With HSE06 on r²SCAN geometries, we obtain for Zn$_2$SnO$_4$ (P$_{4122}$) with 3.12% of the O sites occupied by F (1.5×10²¹ cm⁻³) (periodic array of neutral dopants, site beside 3 Zn and 1 Sn, at the undoped r2SCAN lattice, site symmetry 1, no spin-orbit coupling) (remark: not checked against measurements; another form is close in energy, and other methods may prefer it) a Fermi level above the conduction band edge (undoped host with as many electrons in rigid bands) of 1.385 eV and a density of states at the Fermi level (undoped host with as many electrons in rigid bands) of 2.2e+21 per eV per cm³.
Calculations on heavily iodine-doped In$_2$O$_3$ (Ia-3) with 4.17% oxygen-site substitution (1.9×10²¹ cm⁻³) (periodic array of neutral dopants, at the undoped r2SCAN lattice, no spin-orbit coupling) with TASK on r²SCAN geometries (remark: not checked against measurements) yield a Fermi level above the conduction band edge of 1.581 eV.
With LAK on r²SCAN geometries, we obtain for Si-substituted InAlP$_2$ (P-4m2, 6.25% of Al atoms replaced, dopant density 6.8×10²⁰ cm⁻³) (ordered alloy, periodic array of neutral dopants, at the undoped r2SCAN lattice, no spin-orbit coupling) (remark: not checked against measurements; the sampled k-points may miss some valleys) a Fermi level above the conduction band edge of 0.179 eV.
Calculations on InN:Te (P6₃mc) with [Te] = 8.9×10²⁰ cm⁻³ (2.78% of N sites) (periodic array of neutral dopants, at the undoped r2SCAN lattice, no spin-orbit coupling) with LAK on r²SCAN geometries (remark: not checked against measurements) yield a Fermi level above the conduction band edge (undoped host with as many electrons in rigid bands) of 1.516 eV and a density of states at the Fermi level (undoped host with as many electrons in rigid bands) of 1.6e+21 per eV per cm³.
With LAK on r²SCAN geometries, we obtain for substitutionally Cl-doped MgZnO$_2$ (Pmc21, 3.12% of O sites, 1.3×10²¹ cm⁻³) (ordered alloy, periodic array of neutral dopants, site beside 2 Mg and 2 Zn, at the undoped r2SCAN lattice, site symmetry m, no spin-orbit coupling) (remark: not checked against measurements; another form is close in energy, and other methods may prefer it) a Fermi level above the conduction band edge (undoped host with as many electrons in jellium) of 1.086 eV.
Calculations on Te-doped AlAs (F-43m, 6.8×10²⁰ cm⁻³, 3.12% of As sites substituted) (periodic array of neutral dopants, at the undoped r2SCAN lattice, no spin-orbit coupling) with TASK on r²SCAN geometries (remark: not checked against measurements) yield a Fermi level above the conduction band edge (undoped host with as many electrons in jellium) of 0.357 eV.
With LAK on r²SCAN geometries, we obtain for SnO2 (P42/mnm) with As on 2.08% of the Sn sites (5.7×10²⁰ cm⁻³) (periodic array of neutral dopants, at the undoped r2SCAN lattice, no spin-orbit coupling) (remark: not checked against measurements) a Fermi level above the conduction band edge of 0.810 eV.
Calculations on c-SrTiO$_3$:Cl (Pm-3m) with Cl_O on 4.17% of O sites, 2.1×10²¹ cm⁻³ (periodic array of neutral dopants, at the undoped r2SCAN lattice, no spin-orbit coupling) with HSE06 on r²SCAN geometries (remark: not checked against measurements; forms that distort the whole host were lower) yield a Fermi level above the conduction band edge (undoped host with as many electrons in jellium) of 0.262 eV.
Calculations on BAs (F-43m) with Sn on 6.25% of the B sites (2.3×10²¹ cm⁻³) (periodic array of neutral dopants, at the undoped r2SCAN lattice, no spin-orbit coupling) with TASK on r²SCAN geometries (remark: not checked against measurements) yield a Fermi level above the conduction band edge (undoped host with as many electrons in jellium) of 0.468 eV.
Calculations on F-43m GaP with [S_P] = 1.5×10²¹ cm⁻³ (6.25% of P sites) (periodic array of neutral dopants, at the undoped r2SCAN lattice, no spin-orbit coupling) with DFT (r2SCAN) (remark: not checked against measurements; the sampled k-points may miss some valleys) yield a Fermi level above the conduction band edge of 0.299 eV.
Calculations on ZnO (P63mc) with Ta on 1.39% of the Zn sites (5.9×10²⁰ cm⁻³) (periodic array of neutral dopants, at the undoped r2SCAN lattice, site symmetry 3m, no spin-orbit coupling) with TASK on r²SCAN geometries (remark: not checked against measurements; another form is close in energy, and other methods may prefer it) yield a Fermi level above the conduction band edge of 0.533 eV.
Calculations on wurtzite CdSe (P63mc) with an Al-for-Cd substitution level of 2.78%, 4.9×10²⁰ per cm³ (periodic array of neutral dopants, at the undoped r2SCAN+rVV10 lattice, no spin-orbit coupling) with LAK on r²SCAN geometries (remark: not checked against measurements) yield a Fermi level above the conduction band edge of 1.005 eV.
Calculations on Al:MgZnO$_2$ (Pmc2₁) at [Al] = 6.6×10²⁰ cm⁻³, i.e. 3.12% of the Zn sites (ordered alloy, periodic array of neutral dopants, at the undoped r2SCAN lattice, no spin-orbit coupling) with TASK on r²SCAN geometries (remark: not checked against measurements) yield a Fermi level above the conduction band edge (undoped host with as many electrons in rigid bands) of 0.687 eV and a density of states at the Fermi level (undoped host with as many electrons in rigid bands) of 1.6e+21 per eV per cm³.
With DFT (r2SCAN), we obtain for Si-doped InSb (F-43m, 4.5×10²⁰ cm⁻³, 3.12% of In sites substituted) (periodic array of neutral dopants, at the undoped r2SCAN+rVV10 lattice, no spin-orbit coupling) (remark: not checked against measurements) a Fermi level above the conduction band edge (undoped host with as many electrons in rigid bands) of 0.942 eV and a density of states at the Fermi level (undoped host with as many electrons in rigid bands) of 2.6e+21 per eV per cm³.
With DFT (r2SCAN), we obtain for substitutionally Cl-doped MgZnO$_2$ (Pmc21, 6.25% of O sites, 2.6×10²¹ cm⁻³) (ordered alloy, periodic array of neutral dopants, site beside 2 Mg and 2 Zn, at the undoped r2SCAN lattice, site symmetry m, no spin-orbit coupling) (remark: not checked against measurements; another form is close in energy, and other methods may prefer it) a Fermi level above the conduction band edge of 1.536 eV.
With LAK on r²SCAN geometries, we obtain for F-43m BAs with [Ge_B] = 1.1×10²¹ cm⁻³ (3.12% of B sites) (periodic array of neutral dopants, at the undoped r2SCAN lattice, no spin-orbit coupling) (remark: not checked against measurements) a Fermi level above the conduction band edge (undoped host with as many electrons in rigid bands) of 0.292 eV and a density of states at the Fermi level (undoped host with as many electrons in rigid bands) of 6.6e+21 per eV per cm³.
Calculations on ZnSe (F-43m) with Al on 3.12% of the Zn sites (6.9×10²⁰ cm⁻³) (periodic array of neutral dopants, at the undoped r2SCAN lattice, no spin-orbit coupling) with LAK on r²SCAN geometries (remark: not checked against measurements; the sampled k-points may miss some valleys) yield a Fermi level above the conduction band edge (undoped host with as many electrons in jellium) of 1.074 eV.
With TASK on r²SCAN geometries, we obtain for InGaZnO$_4$:F (R3m) at a doping concentration of 4.9×10²⁰ cm⁻³ (1% of O replaced) (crystal with Ga and Zn in separate layers, periodic array of neutral dopants, site beside 1 Ga and 3 Zn, at the undoped r2SCAN lattice, site symmetry 3m, no spin-orbit coupling) (remark: not checked against measurements; another form is close in energy, and other methods may prefer it) a Fermi level above the conduction band edge (undoped host with as many electrons in jellium) of 0.718 eV.
Calculations on Zn2SnO4 (P4122) with Mo on 3.12% of the Zn sites (7.7×10²⁰ cm⁻³) (periodic array of neutral dopants, site beside 6 O, at the undoped r2SCAN lattice, no spin-orbit coupling) with DFT (r2SCAN) (remark: not checked against measurements) yield a Fermi level above the conduction band edge of 0.948 eV.
With TASK on r²SCAN geometries, we obtain for Se-substituted GaAlAs$_2$ (P-4m2, 3.12% of As atoms replaced, dopant density 6.8×10²⁰ cm⁻³) (ordered alloy, periodic array of neutral dopants, at the undoped r2SCAN lattice, no spin-orbit coupling) (remark: not checked against measurements; the sampled k-points may miss some valleys) a Fermi level above the conduction band edge (undoped host with as many electrons in jellium) of 0.459 eV.
With TASK on r²SCAN+rVV10 geometries, we obtain for HfS2 (P-3m1) with Br on 1.04% of the S sites (3.1×10²⁰ cm⁻³) (bulk layered crystal, periodic array of neutral dopants, at the undoped r2SCAN+rVV10 lattice, no spin-orbit coupling) (remark: not checked against measurements) a Fermi level above the conduction band edge (undoped host with as many electrons in jellium) of 0.074 eV.
With TASK on r²SCAN geometries, we obtain for α-Ga2O3 (R-3c) with Cl on 1.04% of the O sites (6.5×10²⁰ cm⁻³) (periodic array of neutral dopants, at the undoped r2SCAN lattice, no spin-orbit coupling) (remark: not checked against measurements) a Fermi level above the conduction band edge (undoped host with as many electrons in rigid bands) of 0.822 eV and a density of states at the Fermi level (undoped host with as many electrons in rigid bands) of 1.4e+21 per eV per cm³.
Calculations on Te-doped AlAs (F-43m, 3.4×10²⁰ cm⁻³, 1.56% of As sites substituted) (periodic array of neutral dopants, at the undoped r2SCAN lattice, no spin-orbit coupling) with LAK on r²SCAN geometries (remark: not checked against measurements) yield a Fermi level above the conduction band edge of 0.191 eV.
Calculations on substitutionally In-doped MgZnO$_2$ (Pmc21, 6.25% of Zn sites, 1.3×10²¹ cm⁻³) (ordered alloy, periodic array of neutral dopants, at the undoped r2SCAN lattice, no spin-orbit coupling) with LAK on r²SCAN geometries (remark: not checked against measurements) yield a Fermi level above the conduction band edge (undoped host with as many electrons in rigid bands) of 1.084 eV and a density of states at the Fermi level (undoped host with as many electrons in rigid bands) of 2.3e+21 per eV per cm³.
With DFT (r2SCAN), we obtain for F-43m GaSb with [Se_Sb] = 1.1×10²¹ cm⁻³ (6.25% of Sb sites) (periodic array of neutral dopants, at the undoped r2SCAN+rVV10 lattice, no spin-orbit coupling) (remark: not checked against measurements; the sampled k-points may miss some valleys) a Fermi level above the conduction band edge (undoped host with as many electrons in jellium) of 0.645 eV.
With HSE06 on r²SCAN geometries, we obtain for AlP (F-43m) with Se on 6.25% of the P sites (1.5×10²¹ cm⁻³) (periodic array of neutral dopants, at the undoped r2SCAN lattice, no spin-orbit coupling) (remark: not checked against measurements) a Fermi level above the conduction band edge (undoped host with as many electrons in jellium) of 0.548 eV.
With LAK on r²SCAN geometries, we obtain for Zn2SnO4 (P4122) with Mo on 6.25% of the Zn sites (1.5×10²¹ cm⁻³) (periodic array of neutral dopants, site beside 6 O, at the undoped r2SCAN lattice, no spin-orbit coupling) (remark: not checked against measurements) a Fermi level above the conduction band edge of 1.316 eV.
With DFT (r2SCAN), we obtain for tungsten-doped cubic-phase SrTiO$_3$ (Pm-3m) (W on 3.7% of Ti sites, 6.2×10²⁰ W atoms per cm³) (periodic array of neutral dopants, at the undoped r2SCAN lattice, no spin-orbit coupling) (remark: not checked against measurements) a Fermi level above the conduction band edge (undoped host with as many electrons in jellium) of 0.168 eV.
Calculations on I-doped ZnTe (F-43m, 2.8×10²⁰ cm⁻³, 1.56% of Te sites substituted) (periodic array of neutral dopants, at the undoped r2SCAN+rVV10 lattice, no spin-orbit coupling) with LAK on r²SCAN geometries (remark: not checked against measurements) yield a Fermi level above the conduction band edge (undoped host with as many electrons in rigid bands) of 0.395 eV and a density of states at the Fermi level (undoped host with as many electrons in rigid bands) of 2.6e+21 per eV per cm³.
With DFT (r2SCAN), we obtain for Si-substituted α-Ga$_2$O$_3$ (R-3c, 1.56% Si on the Ga site, 6.5×10²⁰ cm⁻³) (periodic array of neutral dopants, at the undoped r2SCAN lattice, no spin-orbit coupling) (remark: not checked against measurements) a Fermi level above the conduction band edge (undoped host with as many electrons in jellium) of 0.885 eV.
With TASK on r²SCAN geometries, we obtain for Ge-doped InSb (F-43m, 4.5×10²⁰ cm⁻³, 3.12% of In sites substituted) (periodic array of neutral dopants, at the undoped r2SCAN+rVV10 lattice, no spin-orbit coupling) (remark: not checked against measurements; the sampled k-points may miss some valleys) a Fermi level above the conduction band edge (undoped host with as many electrons in jellium) of 0.991 eV.
With DFT (r2SCAN), we obtain for ZnSe (F-43m) with I on 1.56% of the Se sites (3.4×10²⁰ cm⁻³) (periodic array of neutral dopants, at the undoped r2SCAN lattice, no spin-orbit coupling) (remark: not checked against measurements) a Fermi level above the conduction band edge (undoped host with as many electrons in jellium) of 0.878 eV.